r2SCAN+rVV10 predicts that Ir(111) precovered with 0.25 ML O at fcc hollow sites in a (2×2) arrangement, plus 3.9 adsorbed F per nm² (cell area 1.02 nm²) has a mean QTAIM (Bader) atomic charge in the starting surface, surface Ir subsequently bonded to 1 added F of -0.06 e, a mean Bader charge of surface Ir bonded to 1 added F, after modification of 0.35 e, an avg. Ir-Ir back bond length, surface before modification, intact bonds, surface Ir with 1 added F of 2.702 Å and a final mean length of surviving Ir–Ir back bonds at surface Ir coordinated by 1 added F of 2.708 Å. r2SCAN+rVV10 gives GaN (10-10) surface, bare before adsorption, with 12.2 × 10¹⁴ H atoms/cm² adsorbed (cell area 0.99 nm²) a mean QTAIM (Bader) atomic charge in the starting surface, surface Ga subsequently bonded to 1 added H of 1.55 e, a mean Bader charge of surface Ga bonded to 1 added H, after modification of 1.51 e, a dbb(Ga–N), mean over intact back bonds, before modification, surface Ga bonded to 1 added H of 1.867 Å and a final mean length of surviving Ga–N back bonds at surface Ga coordinated by 1 added H of 1.964 Å. r2SCAN+rVV10 gives the HCl/α-MoO3(010) adsorption system (3.1 molecules nm⁻², initially clean surface) (cell area 1.29 nm²) (remark: a rebuilt layer, which a real surface needn't reach; the slab may be too thin) an initial mean Bader charge on lifted surface O with 2 bonds to added H of -0.96 e, an average Bader atomic charge after the modification, for lifted surface O bonded to 2 of the added H of -1.20 e, an average length of the intact O–Mo back bonds before surface modification (lifted surface O bonded to 2 added H) of 1.750 Å and a mean intact O–Mo back-bond length after modification for a raised surface O atom bound to 2 added H of 2.184 Å. r2SCAN+rVV10 gives initially bare m-WO3(001) after adsorption of 5.5 HCl/nm² (cell area 1.08 nm²) a mean QTAIM (Bader) atomic charge in the starting surface, surface W subsequently bonded to 1 added Cl of 3.12 e, a mean Bader charge of surface W bonded to 1 added Cl, after modification of 3.10 e, a dbb(W–O), mean over intact back bonds, before modification, surface W bonded to 1 added Cl of 1.903 Å and a final mean length of surviving W–O back bonds at surface W coordinated by 1 added Cl of 1.893 Å. r2SCAN+rVV10 gives Ge(110) with one H on every top Ge atom after H→Cl exchange of 0.7 per nm² (cell area 1.36 nm²) a mean QTAIM (Bader) atomic charge in the starting surface, surface Ge subsequently bonded to 1 added Cl of 0.31 e, a mean Bader charge of surface Ge bonded to 1 added Cl, after modification of 0.44 e, an avg. Ge-Ge back bond length, surface before modification, intact bonds, surface Ge with 1 added Cl of 2.433 Å and a final mean length of surviving Ge–Ge back bonds at surface Ge coordinated by 1 added Cl of 2.435 Å. r2SCAN+rVV10 predicts that initially bare W(100), after adsorbing 10.0 F per nm² (0.80 nm² cell) (remark: r2SCAN+rVV10's magnetism here may be an artefact) has a mean QTAIM (Bader) atomic charge in the starting surface, surface W subsequently bonded to 1 added F of -0.11 e, a mean Bader charge of surface W bonded to 1 added F, after modification of 0.64 e, an avg. W-W back bond length, surface before modification, intact bonds, surface W with 1 added F of 2.730 Å and a final mean length of surviving W–W back bonds at surface W coordinated by 1 added F of 2.994 Å. r2SCAN+rVV10 predicts that initially clean β-Si3N4(10-10) with 4.5 H/nm² adsorbed (cell area 1.32 nm²) (remark: a rebuilt layer, which a real surface needn't reach) has a mean QTAIM (Bader) atomic charge in the starting surface, surface N subsequently bonded to 1 added H of -2.28 e, a mean Bader charge of surface N bonded to 1 added H, after modification of -2.04 e, a dbb(N–Si), mean over intact back bonds, before modification, surface N bonded to 1 added H of 1.614 Å and a final mean length of surviving N–Si back bonds at surface N coordinated by 1 added H of 1.695 Å.